Calculated properties

According to HSEsol, the (11-20) surface of RbSbF6 in R-3 (15.5 Å film) has a theoretical minimum direct energy gap of 7.536 eV.

At the DFT (PBEsol) level, the (100) surface of FeSeS in Pmn2_1 (5.2 Å thick film) (remark: doubtful) shows an electron work function of 4.96 eV.

At the DFT (PBEsol) level, Sb substituting for Pd in K2PdCl4 in P4/mmm (1 in 4) shows a total spin magnetic moment of the cell of 0.999 Bohr magnetons and a maximum local spin moment of 0.314 Bohr magnetons.

According to DFT (PBE), the (100) surface of CoCdAs in P4/nmm (10.0 Å thick film) (remark: doubtful) has an electron work function of 4.31 eV.

In the lab, Si3N4 (phase not stated) shows a mean surface energy of 1.8 J/m² (powder, clean, not oxidised). According to PBE+D3(BJ), the (0001) surface of β-silicon nitride (7.3 Å thick film) (remark: doubtful: it includes the strain energy of another functional's geometry) has a surface formation energy of 3.07 J/m2.

At the HSE06@PBE level, a 2D sheet of ordered InSe0.5S0.5 in P6_3mc (thickness of 2 layers) (remark: doubtful) shows a CBM depth below vacuum of 4.64 eV.

At the DFT (PBE) level, a 2D sheet of Hf4PtS8Te2 (remark: doubtful: the gap is so narrow that the bands may be crossed or inverted) shows a theoretical E_gap of 0.11 eV.

Experiment gives bulk Bi (R-3m) a smallest direct gap of 0.01 eV (0 K, L-point gap of a semimetal, indirect band overlap). At the DFT (PBE) level, the (11-20) surface of rhombohedral Bi in R-3m (6.9 Å film) shows a theoretical E_gap of 0.19 eV.

Experiment gives Cu (Fm-3m) a plasma energy of 9 eV (approximate, Drude plasma energy). According to DFT (PBE), copper has a density of electronic states g(E) within roughly 0.4 eV on either side of the Fermi level of 0.327 states/eV per atom, an isotropically averaged Drude plasma energy of 8.881 eV and an orientation-averaged ρλ product of 6.754 10⁻¹⁶ Ω m².

At the DFT (PBE) level, Na2BiSbO4 in C2 shows a B_0 of 36 GPa.

According to PBE+D3(BJ), a 2D sheet of TaSTe in R3m (thickness of 5 layers) has an average nearest-neighbor distance ⟨d_NN⟩ of 2.576 Å, a thickness t measured between outermost atomic centres of 28.95 Å and an average interlayer distance d of 6.392 Å.

According to DFT (PBE), the (100) surface of yttrium nickel borocarbide in I4/mmm (7.1 Å thick film) has a surface formation energy of 2.14 J/m2.